First-principles data

We ran PBEsol on HSE06 geometries on S_{P}–N_{P} in cubic GaP (charge 0, spin 1/2, about Cs symmetry, nucleus: Ga with 1 N at 2.05 Å, 2 P at 2.43 to 2.44 Å and 1 S at 2.59 Å, with the most spin) (remark: this charge is never the stable one) and found that its Voronoi spin population of the atom is 0.157 electrons.
When a supported Mg cluster of 2 atoms on α-SiO2(101) (cristobalite) with 4.9 single SiOH/nm² (no reaction with the surface) is calculated with PBEsol (remark: the same calculation in r2SCAN+rVV10 missed its lab check; may include a change of the surface itself), the heaped or upright minus flat-lying energy difference is 0.05 eV.
When the gas-phase dissociation VCp(OH)⁻ → VCp⁻ + OH is calculated with ωB97M-V//ωB97X-D3(BJ) (remark: not checked against measurements; a ground state's spin is unsure; the ion is at best metastable), the reaction energy for dissociation at 0 K is 4.80 eV.
We ran DD-PBE0 on HSE06 geometries on V_{Ga}–Se_{As} in zinc-blende GaAs (charge 0, spin 1, about Cs symmetry, nucleus: As with 3 Ga at 2.44 to 2.47 Å, 3.63 Å from the atom with the most spin) (remark: the ground state is unsure; the isotropic part lacks core polarization) and found that its isotropic part of the ⁷⁵As hyperfine interaction is 186 MHz and its ⁷⁵As anisotropic HFCC (A∥ − A_iso)/2 is 29.9 MHz.
When a Ga atom (neighbours O at 1.82, 1.83, 1.84 and 1.93 Å; nearest metal In at 3.10 Å; 2.08 Å from the defect) at an O vacancy (charge +2; the missing O was bonded to 1 In, 1 Ga and 1 Zn; nearest metals Ga at 2.1 Å, Zn at 2.1 Å, In at 2.2 Å, Ga at 3.1 Å and Ga at 3.3 Å) in amorphous In-Ga-Zn oxide (In:Ga:Zn = 3:2:1) is calculated with HSE06 on r²SCAN geometries (remark: such values missed their lab check; a learned potential made the glass), the NQCC C_Q for Ga-71 is 29.7 MHz and the quadrupolar asymmetry parameter ηQ is 0.07.
When the reaction CH3OH* → CH3* + OH* on Mo(110) precovered with 1.8 CH2CHCHCH2 per nm² (1.12 nm² cell) is calculated with rev-vdW-DF2 (remark: not checked against measurements; the layer has a lower arrangement that the search missed), the surface reaction energy ΔE, each adsorbate in its own cell is -1.93 eV.
We ran r²SCAN on a Zn atom (bonded to 4 O; 3.55 Å from the defect) at an O vacancy holding one H (charge +1; as H on metal; the missing O was bonded to 4 Zn; nearest metals Zn at 1.8 Å, Zn at 2.1 Å, Zn at 2.7 Å, Zn at 2.8 Å and Ga at 3.5 Å) in amorphous 1:3:6 indium-gallium-zinc oxide (remark: not checked against measurements; a learned potential made the glass; without the cell's charged background, about 0.2 eV higher per unit of positive charge; with the core hole its sign may differ) and found that its initial-state zinc 1s core-electron binding energy minus its mean value in the film without defects is -0.36 eV and its initial-state contribution to the Zn 1s binding energy shift, referenced to the same atom with no defect present is 0.06 eV.
We ran r²SCAN-D4/SMD//B3LYP-D4 on Ge–Si bond cleavage in GeH2F-SiH3 (a cluster model of SiGe) by HF in aqueous solution (3 more waters included explicitly, 1 mol dm⁻³ etchant, proceeds directly with no adduct) (remark: this method missed its lab check; the change with temperature is unreliable; ωB97M-V's barriers for Ge and SiGe are far above those from measured etch rates) and found that its log10 of the per-bond transition state theory rate in s⁻¹ at 80 °C in 1 M etchant is -10.8.
We ran r²SCAN+rVV10 on HfS2 (space group P-3m1) (1T polytype, in shear on (0001) along [-1100], other stresses relaxed) (remark: the indices depend on the axes' setting, which may be turned 180° about c from the usual one) and found that its τ_true(γ = 17.5%) is 0.80 GPa.
We ran r²SCAN on an O atom (bonded to 2 In and 2 Ga; 3.30 Å from the defect) at interstitial H (charge +1; as a hydroxyl; nearest metals Ga at 2.5 Å, In at 2.6 Å, In at 2.9 Å, In at 3.0 Å and In at 3.1 Å) in amorphous In-Ga oxide (In:Ga = 3:1) (remark: not checked against measurements; a learned potential made the glass; without the cell's charged background, about 0.2 eV higher per unit of positive charge; with the core hole its sign may differ) and found that its initial-state oxygen 1s core-electron binding energy minus its mean value in the film without defects is 0.61 eV and its initial-state contribution to the O 1s binding energy shift, referenced to the same atom with no defect present is 0.36 eV.
We ran PBEsol on In/Gd co-doped rocksalt AlN with 8.33% In and 8.33% Gd on the cation sites (zero stress, one Al40In4Gd4N48 special quasirandom structure (SQS)) (remark: not checked against measurements) and found that its lattice constant a is 4.213 Å.
We ran optB88-vdW on rev-vdW-DF2 geometries on an ordered monolayer of the thiol C7H8S (R-SH → RS* + ½ H2, R = benzyl) on bare (110) surface of RuAl (3.99 molecules/nm², 2 per cell) (remark: not checked against measurements; r2SCAN+rVV10's magnetism here may be an artefact; noisy by about 0.05 eV) and found that its work function of the bare surface is 4.92 eV.